{"formula": "La8CoIn2", "sg": "C2/m, no. 12", "xc": "DFT (r2SCAN)", "ΔEf [eV/atom]": -0.3}
{"formula": "LiCaMnF6", "sg": "C2/c", "xc": "r²SCAN+U shifted to the HSE06 gap", "long-wavelength index of refraction": 1.48, "electronic dielectric constant": 2.19, "589 nm refractive index": 1.49, "zero-frequency electronic birefringence Δn(0)": 0.055, "refractive-index anisotropy at 589 nm": 0.058, "Abbe number": 56}